DFT results

## amorphous InGaZnO4, O atom (bonded to 1 In, 1 Ga and 1 Zn; 3.69 Å from the defect) at an O vacancy holding two H (charge +2; as one H on metal and a hydroxyl; the missing O was bonded to 3 In and 1 Zn; nearest metals Zn at 1.7 Å, In at 2.2 Å, In at 2.3 Å, In at 2.5 Å and Zn at 3.0 Å)
HSE06 on r2SCAN geometries results
remark: such values missed their lab check; a learned potential made the glass
NQCC C_Q for ¹⁷O: 5.84 MHz